{"compound": "Ni5Pd3B4", "space_group": "Cm", "method": "r2SCAN meta-GGA", "remark": "doubtful: the cell and its end members may not have kept one structure", "energy of mixing from Pd2B and Ni2B in the Pnnm structure [meV/atom]": 90.92}
{"compound": "B4 Ni1 Pd7", "space_group": "Cm", "method": "HSE06 hybrid DFT", "remark": "doubtful: it includes the strain energy of another functional's geometry", "energy of mixing from Pd2B and Ni2B in the Pnnm structure [meV/atom]": 27.68}